Computed values

rhombohedral Sc2LaSbO6 in R32 by DFT-PBE → volume 13 A^3/atom
TaNbP2 in C2, +0.5% biaxial strain in the (010) plane by DFT (LDA) → volume 15 A^3/atom